DFT results

Calculations on Ni9NbMg2 in P4/mmm, tetragonal with r2SCAN meta-GGA yield a logarithmic volume derivative of the magnetic moment of 0.75 and a bulk modulus under hydrostatic loading of 171 GPa. With r2SCAN meta-GGA, we obtain for GaFeCr2N in P4/mmm, tetragonal a logarithmic volume derivative of the magnetic moment of 1.18 and a bulk modulus under hydrostatic loading of 127 GPa. Calculations on Sc2Ca2Sb2O in I4/mmm, tetragonal with r2SCAN meta-GGA yield a logarithmic volume derivative of the magnetic moment of 1.45 and a bulk modulus under hydrostatic loading of 65.9 GPa. With r2SCAN meta-GGA, we obtain for CrNi9Al2 in P4/mmm a logarithmic volume derivative of the magnetic moment of 2.38 and a bulk modulus under hydrostatic loading of 200 GPa. Calculations on IrCo2Zr2 in Immm, orthorhombic with r2SCAN meta-GGA yield a logarithmic volume derivative of the magnetic moment of 8.01 and a bulk modulus under hydrostatic loading of 179 GPa. Calculations on VCo5Al4 in P4/mmm with r2SCAN meta-GGA yield a logarithmic volume derivative of the magnetic moment of 2.26 and a bulk modulus under hydrostatic loading of 181 GPa. With r2SCAN meta-GGA, we obtain for Fe3VSi2 in P-3m1, trigonal a logarithmic volume derivative of the magnetic moment of 4.11 and a bulk modulus under hydrostatic loading of 239 GPa. With r2SCAN+rVV10, we obtain for FeNbTe2 in Pmna a logarithmic volume derivative of the magnetic moment of 0.72 and a bulk modulus under hydrostatic loading of 33.5 GPa. With r2SCAN meta-GGA, we obtain for Fe6Ge2Si in P-62m, hexagonal a logarithmic volume derivative of the magnetic moment of 0.59 and a bulk modulus under hydrostatic loading of 172 GPa. Calculations on V4MgSe8 in C2/m, monoclinic with r2SCAN meta-GGA yield a logarithmic volume derivative of the magnetic moment of 0.23 and a bulk modulus under hydrostatic loading of 45.5 GPa. With r2SCAN meta-GGA, we obtain for CuHf4Ge in I422, tetragonal a logarithmic volume derivative of the magnetic moment of 10.1 and a bulk modulus under hydrostatic loading of 132 GPa. Calculations on RuSnCaO6 in P-31c, trigonal with r2SCAN meta-GGA yield a logarithmic volume derivative of the magnetic moment of 0.02 and a bulk modulus under hydrostatic loading of 91.1 GPa. Calculations on Ir2TiY in Fm-3m, cubic with r2SCAN meta-GGA yield a logarithmic volume derivative of the magnetic moment of 9.91 and a bulk modulus under hydrostatic loading of 169 GPa. Calculations on Cr3S4-type FeTi2S4 in C2/m with r2SCAN meta-GGA yield a logarithmic volume derivative of the magnetic moment of 1.85 and a bulk modulus under hydrostatic loading of 71.4 GPa. With r2SCAN meta-GGA, we obtain for LaRh2As2 in P4/nmm a logarithmic volume derivative of the magnetic moment of 3.67 and a bulk modulus under hydrostatic loading of 140 GPa. Calculations on CoRh5Ir2 in I4/mmm with r2SCAN meta-GGA yield a logarithmic volume derivative of the magnetic moment of 0.92 and a bulk modulus under hydrostatic loading of 285 GPa.